1. (Mg, Zr)-codoped w-AlN with Mg on 4.17% and Zr on 4.17% of cation sites, stress-free, one quasi-random Al44Mg2Zr2N48 cell: r2SCAN longitudinal sound speed along c at open circuit 10.48 km/s
2. w-Al0.75Sc0.25N:Ga with Ga at 8.33% of cation sites, (0001) film at 0% biaxial strain, one quasi-random Al32Sc12Ga4N48 cell: PBEsol (remark: not checked against measurements) longitudinal sound speed along c at open circuit 8.76 km/s